First-principles data

When the gas-phase ligand exchange SiH2I2 + Al(N(CH3)2)3 → SiHI2N(CH3)2 + AlH(N(CH3)2)2 is calculated with ωB97M-V//ωB97X-D3(BJ) (remark: not checked against measurements), the reaction enthalpy at 298 K is 2.4 kJ/mol, the Gibbs energy of reaction at 100 °C and 1 bar is -6.3 kJ/mol, the Gibbs energy of reaction at 200 °C and 1 bar is -8.5 kJ/mol, the Gibbs energy of reaction at 300 °C and 1 bar is -10.6 kJ/mol and the Gibbs energy of reaction at 400 °C and 1 bar is -12.7 kJ/mol.

We ran HSE06 ΔSCF on r2SCAN geometries on the Li–vacancy complex (Li(Mg)–V(O)) in cubic MgO in Fm-3m, cubic (charge +1, atom: O with 5 Mg at 2.03 to 2.13 Å and 1 Li at 2.15 Å, 2.1 Å from the defect) (remark: such values missed their lab check) and found that its core-level O 1s binding-energy shift (relative to the perfect crystal) is 0.09 eV.

When an O atom (bonded to 1 Ga and 3 Zn; 2.92 Å from the defect) at interstitial H (charge +1; as a hydroxyl; nearest metals Ga at 2.5 Å, In at 2.5 Å, Ga at 2.8 Å, Zn at 2.9 Å and In at 2.9 Å) in amorphous multicomponent oxide with In, Ga and Zn cations in a mole ratio of 2:1:3 is calculated with r²SCAN (remark: not checked against measurements; a learned potential made the glass; without the cell's charged background, about 0.2 eV higher per unit of positive charge; with the core hole its sign may differ), the initial-state O 1s binding-energy shift (relative to its element's mean in the defect-free film) is 0.74 eV and the initial-state O 1s binding-energy shift (relative to the same atom without the defect) is 0.03 eV.

We ran ωB97X-D3(BJ) on the gas-phase oxidative addition Rh(hfac)(CO)2 + CH4 → RhH(hfac)(CH3)(CO)2 (hfac: hexafluoroacetylacetonate) and found that its Hirshfeld charge on the Rh in the first reactant is 0.25 e, its C-H distance (reacting bond in the second reactant) is 1.10 Å, its C-H Mayer bond order (reacting bond in the second reactant) is 1.00 and its Hirshfeld charge on the C in the second reactant is -0.17 e.

We ran PBEsol on HSE06 geometries on Sr on the Al site (Sr(Al)) in w-AlN (charge +2, spin 3/2, about Cs symmetry, nucleus: Sr with 5 N at 2.26 to 2.93 Å, part of the defect, 2.3 Å from the atom with the most spin) (remark: the ground state is unsure) and found that its net spin on the atom (in its Voronoi cell) is 0.145 electrons.

We ran transition-state theory with Eckart tunneling on PW6B95-D3(BJ)//ωB97X-D3(BJ) on the gas-phase reaction Hf(MeCp)2(CH3)2 + cyclo[CH2SiH2CH2SiH2] → Hf(CH2SiH2CH2SiH2(cyclo[CHCHCHCHC(CH3)]))(MeCp)(CH3)2 (second reactant: a molecular model of a carbosilane ring of two Si; surface modeled: a low-k organosilicate) (remark: not checked against measurements; another of the model's groups binds in the highest saddle, which may lie too low; part of the path wasn't followed, so the barrier may be higher) and found that its log10 of the rate constant in cm³ molecule⁻¹ s⁻¹ (100 °C, high-pressure limit) is -44.2, its log10 of the rate constant in cm³ molecule⁻¹ s⁻¹ (200 °C, high-pressure limit) is -38.3, its log10 of the rate constant in cm³ molecule⁻¹ s⁻¹ (300 °C, high-pressure limit) is -34.4 and its log10 of the rate constant in cm³ molecule⁻¹ s⁻¹ (400 °C, high-pressure limit) is -31.7.

We ran RPBE on rescaled rev-vdW-DF2 geometries on Si-terminated C49-TiSi2(021) with one Ti atom 1.3 Å below the surface replaced by Ni (a < c < b, Ni relaxes away from the substitutional site) (remark: the same calculation in rev-vdW-DF2 missed its lab check on pure metals; the real surface would probably be partly covered by its own adatoms) and found that its substitution energy (Ni taken from ferromagnetic solid Ni, Ti returned to solid Ti) is 1.72 eV and its segregation energy (from the like site 4.5 Å deep, negative if this site is favored) is -0.62 eV.

We ran ωB97M-V//r2SCAN+rVV10 on the ligand transfer O* + BBr3 → O-BBr2* + Br*, which hands Br to a top Zr atom (originally bonded to 6 O) on bare (-111) surface of monoclinic ZrO2 (1.33 nm² surface cell) (remark: not checked against measurements; the ligand ends on another atom) and found that its reaction energy (from the separated reactants to the product) is -3.53 eV.

We ran r²SCAN on an O vacancy near the interface of HfO2/SiO2 on Si(001) (4.6 Å into the amorphous HfO2 from interface 3, the second interface of SiO2 with HfO2, at a site bonded to 3 Hf) (remark: one site in one model; includes a wider rearrangement of the stack; not converged with the cell's size; a lower structure may be missing; the same calculation in HSE06 missed its lab check) and found that its transition level above valence band of Si (+2/0) is 0.52 eV.

When gaseous W(CO)(PH3) (name: carbonyl(phosphine)tungsten) is calculated with binary-encounter-Bethe (BEB) theory on G0W0 levels//ωB97X-D3(BJ) (remark: not checked against measurements), the total electron-impact ionization cross section at 8 eV is 0.840 Å², the total electron-impact ionization cross section at 10 eV is 2.50 Å², the total electron-impact ionization cross section at 12 eV is 3.94 Å², the total electron-impact ionization cross section at 15 eV is 6.22 Å², the total electron-impact ionization cross section at 20 eV is 9.86 Å² and the total electron-impact ionization cross section at 30 eV is 14.2 Å².

When the band of the C-H stretch of CH bonded to two C (one mode per cell) at the reacting site before the step C5H5* + H* → CpH (earlier: CpH dissociates at a bond to H) on bare Ru(0001) surface (cell area 1.0 nm²) is calculated with PBEsol (remark: such values missed their lab check in r2SCAN+rVV10), the harmonic wavenumber is 2903 cm-1.

We ran BEEF-vdW on rev-vdW-DF2 geometries on an ordered monolayer of the alcohol C10H5F17O (R-OH → RO* + H*, R = 1H,1H,2H,2H-perfluorodecyl, H* on a surface anion) on bare monoclinic HfO2(001) substrate (areal density 1.9 nm⁻², 1-molecule supercell) (remark: not checked against measurements; the surface may rebuild to a lower form; the reference surface relaxed to a lower form) and found that its reaction energy per molecule (from the uncoated surface and the gas, negative if favourable) is -2.84 eV.